Calculated properties

Crystal  Space group  Case  Method  Result
FeCoPt₂  #65  -  GGA-PBEsol  density of states within about 0.4 eV of the Fermi energy 0.950 states/eV per atom; near-E_F spin polarization -51.09 %; highest spin moment of any atom 2.998 μ_B
Pt₅S₂Se₃Te₅  #156  Te-site Bi (Bi_Te) (site 4 of 5), sublattice concentration 1/15  optB88-vdW  density of states within about 0.4 eV of the Fermi energy 0.333 states/eV per atom
Ta₃V₈Au  #156  -  GGA-PBEsol  density of states within about 0.4 eV of the Fermi energy 1.018 states/eV per atom
tetragonal YC2  I4/mmm  S substituting for C, 3.12% S  WC  density of states within about 0.4 eV of the Fermi energy 0.266 states/eV per atom
Ca₆ZnAl  #12  neutral Ca vacancy (V_Ca) (12-fold site), calculated in a cell of 32 atoms  r2SCAN meta-GGA  density of states within about 0.4 eV of the Fermi energy 0.807 states/eV per atom
Cu₃InO₆  #65  -  HSE06 hybrid DFT  density of states within about 0.4 eV of the Fermi energy 0.004 states/eV per atom; highest spin moment of any atom 1.087 μ_B
TaPd  #129  -  r2SCAN meta-GGA  density of states within about 0.4 eV of the Fermi energy 0.564 states/eV per atom
Ba₂Au₅Ag₅  #47  -  r2SCAN-L  density of states within about 0.4 eV of the Fermi energy 0.384 states/eV per atom
CaLa₂CBi  #123  neutral C vacancy (V_C), calculated in a cell of 30 atoms  GGA-PBEsol  density of states within about 0.4 eV of the Fermi energy 0.708 states/eV per atom
BaZn₂AlSn  #107  -  vdW-DF3-opt1  density of states within about 0.4 eV of the Fermi energy 0.343 states/eV per atom
CdI2-type ZrTe₂  -  -  HSE12s  density of states within about 0.4 eV of the Fermi energy 0.182 states/eV per atom
NbSe₂  #194  -  HSE06 hybrid DFT  density of states within about 0.4 eV of the Fermi energy 0.522 states/eV per atom